First-principles data

- Nb6 Ta2 Ti1 (space group C2/m), neutral V_Ti defect, 36-atom cell: DFT-PBEsol density of states within about 0.4 eV of the Fermi energy 1.354 states/eV per atom
- WRhNi4 (space group F-43m): SG4 density of states within about 0.4 eV of the Fermi energy 1.067 states/eV per atom